Formula & Space group & Method & E$_{f}$ [eV/atom] \\
\hline
Ca$_{2}$O$_{4}$Pt & No. 65 & HSE06 hybrid DFT & -2.1 \\
ordered Na$_{0.5}$Li$_{0.5}$AuPbTe$_{2}$ & No. 3 & PET-MAD-S 1.6 (machine-learned potential) & -0.6 \\